aluminum diffusion in the Ru lattice; PBEsol (remark: the same calculation in r2SCAN missed its lab check); activation energy for diffusion (including any defect formation energy): 5.04 eV